{"compound": "Fe3GaRh2", "space_group": "P4/mmm, No. 123", "method": "r2SCAN", "shear elastic modulus [GPa]": 90, "modulus of elasticity [GPa]": 235}
{"compound": "Bi6Co5Zr6", "space_group": "P-4m2, No. 115", "method": "r2SCAN", "shear elastic modulus [GPa]": 60, "modulus of elasticity [GPa]": 154}